First-principles data

At the r²SCAN+rVV10 level, tetragonal TiOF (P4/mmm) (remark: the magnetic order is undecided) shows a maximum magnetic moment on an individual atom of 0.20 Bohr magnetons, a volume magnetization μ_0M of 0.00 T, a magnitude of the spin polarisation P at the Fermi energy of 0.00 % and a magnetic energy difference ΔE = E_other − E_FM (lowest-energy other order) of -1.2 meV per magnetic atom. According to DFT-r2SCAN, LaScGe (P4/nmm) has a maximum magnetic moment on an individual atom of 0.51 Bohr magnetons, a volume magnetization μ_0M of 0.26 T, a magnitude of the spin polarisation P at the Fermi energy of 13 % and a magnetic energy difference ΔE = E_other − E_FM (lowest-energy other order) of 30 meV per magnetic atom. At the DFT-r2SCAN level, monoclinic Ni3Al4O9 (C2/m) shows a maximum magnetic moment on an individual atom of 1.63 Bohr magnetons and a magnetic energy difference ΔE = E_other − E_FM (lowest-energy other order) of -44.1 meV per magnetic atom. At the DFT-r2SCAN level, hexagonal CrV2MoN5 (P6_3mc) shows a maximum magnetic moment on an individual atom of 1.37 Bohr magnetons, a volume magnetization μ_0M of 0.00 T, a magnitude of the spin polarisation P at the Fermi energy of 0.00 % and a magnetic energy difference ΔE = E_other − E_FM (lowest-energy other order) of -65.2 meV per magnetic atom. At the DFT-r2SCAN level, HfVB4 (Immm) shows a maximum magnetic moment on an individual atom of 0.70 Bohr magnetons, a volume magnetization μ_0M of 0.15 T, a magnitude of the spin polarisation P at the Fermi energy of 22 % and a magnetic energy difference ΔE = E_other − E_FM (lowest-energy other order) of 16 meV per magnetic atom. According to DFT-r2SCAN, monoclinic MnFeOsIr (P2_1/m) has a maximum magnetic moment on an individual atom of 3.35 Bohr magnetons, a volume magnetization μ_0M of 0.01 T and a magnitude of the spin polarisation P at the Fermi energy of 5 %. According to r²SCAN+rVV10, orthorhombic CoGa2 (Fddd) has a maximum magnetic moment on an individual atom of 1.10 Bohr magnetons, a volume magnetization μ_0M of 0.30 T, a magnitude of the spin polarisation P at the Fermi energy of 77 % and a magnetic energy difference ΔE = E_other − E_FM (lowest-energy other order) of 33 meV per magnetic atom. At the DFT-r2SCAN level, monoclinic Pd7RhS8 (Pm) shows a maximum magnetic moment on an individual atom of 0.58 Bohr magnetons, a volume magnetization μ_0M of 0.00 T and a magnetic energy difference ΔE = E_other − E_FM (lowest-energy other order) of -18 meV per magnetic atom. According to DFT-r2SCAN, tetragonal Ti2ZnSb3 (P4_2/nmc) has a maximum magnetic moment on an individual atom of 0.39 Bohr magnetons, a volume magnetization μ_0M of 0.10 T, a magnitude of the spin polarisation P at the Fermi energy of 17 % and a magnetic energy difference ΔE = E_other − E_FM (lowest-energy other order) of 7 meV per magnetic atom. At the DFT-r2SCAN level, monoclinic Na2Mg2NiGa4Al18Ti2O41 (C2/m) shows a maximum magnetic moment on an individual atom of 1.62 Bohr magnetons, a volume magnetization μ_0M of 0.00 T and a magnetic energy difference ΔE = E_other − E_FM (lowest-energy other order) of -9 meV per magnetic atom. At the DFT-r2SCAN level, orthorhombic CoSn4 (Ccce) (remark: the magnetic order is undecided) shows a maximum magnetic moment on an individual atom of 0.50 Bohr magnetons, a volume magnetization μ_0M of 0.00 T, a magnitude of the spin polarisation P at the Fermi energy of 0.00 % and a magnetic energy difference ΔE = E_other − E_FM (lowest-energy other order) of -2 meV per magnetic atom. At the DFT-r2SCAN level, NaSr2Co8Al6Si2 (P4/mmm) (remark: the magnetic order is undecided) shows a maximum magnetic moment on an individual atom of 0.60 Bohr magnetons, a volume magnetization μ_0M of 0.01 T, a magnitude of the spin polarisation P at the Fermi energy of 14 % and a magnetic energy difference ΔE = E_other − E_FM (lowest-energy other order) of -4 meV per magnetic atom. At the DFT-r2SCAN level, tetragonal Fe7Pd3 (P4/nmm) (remark: the magnetic order is undecided) shows a maximum magnetic moment on an individual atom of 3.16 Bohr magnetons, a volume magnetization μ_0M of 0.00 T, a magnitude of the spin polarisation P at the Fermi energy of 0.00 % and a magnetic energy difference ΔE = E_other − E_FM (lowest-energy other order) of -3 meV per magnetic atom. At the r²SCAN+U level, triclinic Ba2Sr2Ni8V8O31F (P1) (remark: the magnetic order is undecided) shows a maximum magnetic moment on an individual atom of 1.68 Bohr magnetons, a volume magnetization μ_0M of 0.06 T and a magnetic energy difference ΔE = E_other − E_FM (lowest-energy other order) of -21 meV per magnetic atom. At the r²SCAN+U level, orthorhombic Gd2FeSbO7 (Imma) (remark: the magnetic order is undecided) shows a maximum magnetic moment on an individual atom of 6.85 Bohr magnetons, a volume magnetization μ_0M of 0.00 T and a magnetic energy difference ΔE = E_other − E_FM (lowest-energy other order) of -21 meV per magnetic atom. At the DFT-r2SCAN level, rhombohedral Mn3Ni3Al2 (R3m) (remark: the magnetic order is undecided) shows a maximum magnetic moment on an individual atom of 3.68 Bohr magnetons, a volume magnetization μ_0M of 0.65 T, a magnitude of the spin polarisation P at the Fermi energy of 28 % and a magnetic energy difference ΔE = E_other − E_FM (lowest-energy other order) of -53 meV per magnetic atom. At the DFT-r2SCAN level, tetragonal Fe3Pd (P4/mmm) shows a maximum magnetic moment on an individual atom of 3.16 Bohr magnetons, a volume magnetization μ_0M of 2.07 T, a magnitude of the spin polarisation P at the Fermi energy of 64 % and a magnetic energy difference ΔE = E_other − E_FM (lowest-energy other order) of 6 meV per magnetic atom. According to r²SCAN+U, monoclinic Ti11IrO24 (C2) (remark: the magnetic order is undecided) has a maximum magnetic moment on an individual atom of 0.44 Bohr magnetons, a volume magnetization μ_0M of 0.03 T and a magnetic energy difference ΔE = E_other − E_FM (lowest-energy other order) of -0.4 meV per magnetic atom. According to DFT-r2SCAN, rhombohedral NiPt3 (R-3m) (remark: the magnetic order is undecided) has a maximum magnetic moment on an individual atom of 1.12 Bohr magnetons, a volume magnetization μ_0M of 0.34 T, a magnitude of the spin polarisation P at the Fermi energy of 19 % and a magnetic energy difference ΔE = E_other − E_FM (lowest-energy other order) of 2 meV per magnetic atom. According to r²SCAN+rVV10, triclinic Nb3S4 (P-1) has a maximum magnetic moment on an individual atom of 0.64 Bohr magnetons, a volume magnetization μ_0M of 0.00 T, a magnitude of the spin polarisation P at the Fermi energy of 0.00 % and a magnetic energy difference ΔE = E_other − E_FM (lowest-energy other order) of -16 meV per magnetic atom. According to DFT-r2SCAN, hexagonal Rb3GdSc2O6 (P6_322) (remark: the magnetic order is undecided) has a maximum magnetic moment on an individual atom of 6.85 Bohr magnetons, a volume magnetization μ_0M of 0.44 T and a magnetic energy difference ΔE = E_other − E_FM (lowest-energy other order) of 0.0 meV per magnetic atom. According to r²SCAN+U, triclinic Ba6Mn5V2O3(PO4)(P2O7)5 (P1) (remark: the magnetic order is undecided) has a maximum magnetic moment on an individual atom of 4.21 Bohr magnetons, a volume magnetization μ_0M of 0.11 T and a magnetic energy difference ΔE = E_other − E_FM (lowest-energy other order) of -2 meV per magnetic atom. At the DFT-r2SCAN level, trigonal Ti5V7Ge8C8 (P-3m1) shows a maximum magnetic moment on an individual atom of 0.34 Bohr magnetons, a volume magnetization μ_0M of 0.00 T, a magnitude of the spin polarisation P at the Fermi energy of 0.00 % and a magnetic energy difference ΔE = E_other − E_FM (lowest-energy other order) of -7 meV per magnetic atom. According to DFT-r2SCAN, Mn2FeAlC (P4/mmm) has a maximum magnetic moment on an individual atom of 2.82 Bohr magnetons, a volume magnetization μ_0M of 0.00 T, a magnitude of the spin polarisation P at the Fermi energy of 0.00 % and a magnetic energy difference ΔE = E_other − E_FM (lowest-energy other order) of -35 meV per magnetic atom. According to r²SCAN+U+rVV10, triclinic CuMgSe4O10 (P-1) has a maximum magnetic moment on an individual atom of 0.68 Bohr magnetons, a volume magnetization μ_0M of 0.00 T and a magnetic energy difference ΔE = E_other − E_FM (lowest-energy other order) of -2 meV per magnetic atom. At the r²SCAN+U+rVV10 level, trigonal NiTcSbO7 (P-3) shows a maximum magnetic moment on an individual atom of 1.71 Bohr magnetons, a volume magnetization μ_0M of 0.00 T and a magnetic energy difference ΔE = E_other − E_FM (lowest-energy other order) of -2 meV per magnetic atom. According to DFT-r2SCAN, LiMnPd14S16 (P1) has a maximum magnetic moment on an individual atom of 3.70 Bohr magnetons, a volume magnetization μ_0M of 0.00 T and a magnetic energy difference ΔE = E_other − E_FM (lowest-energy other order) of -1 meV per magnetic atom. At the r²SCAN+rVV10 level, orthorhombic Rb2VSe3 (Fmmm) shows a maximum magnetic moment on an individual atom of 0.51 Bohr magnetons, a volume magnetization μ_0M of 0.00 T and a magnetic energy difference ΔE = E_other − E_FM (lowest-energy other order) of -115 meV per magnetic atom. At the r²SCAN+U level, monoclinic NaMn2FeO6 (C2/m) (remark: the magnetic order is undecided) shows a maximum magnetic moment on an individual atom of 3.95 Bohr magnetons, a volume magnetization μ_0M of 0.09 T and a magnetic energy difference ΔE = E_other − E_FM (lowest-energy other order) of -41 meV per magnetic atom. At the DFT-r2SCAN level, orthorhombic ScMn2Fe4In2Sn4 (Cmmm) (remark: the magnetic order is undecided) shows a maximum magnetic moment on an individual atom of 3.41 Bohr magnetons, a volume magnetization μ_0M of 0.00 T, a magnitude of the spin polarisation P at the Fermi energy of 0.00 % and a magnetic energy difference ΔE = E_other − E_FM (lowest-energy other order) of -0.8 meV per magnetic atom. According to r²SCAN+U, tetragonal Cr2IrNb3O12 (I4_1md) has a maximum magnetic moment on an individual atom of 2.41 Bohr magnetons, a volume magnetization μ_0M of 0.00 T and a magnetic energy difference ΔE = E_other − E_FM (lowest-energy other order) of -2 meV per magnetic atom. According to DFT-r2SCAN, KW7Si6N18 (C2/m) (remark: the magnetic order is undecided) has a maximum magnetic moment on an individual atom of 0.38 Bohr magnetons, a volume magnetization μ_0M of 0.03 T, a magnitude of the spin polarisation P at the Fermi energy of 65 % and a magnetic energy difference ΔE = E_other − E_FM (lowest-energy other order) of 0.0 meV per magnetic atom.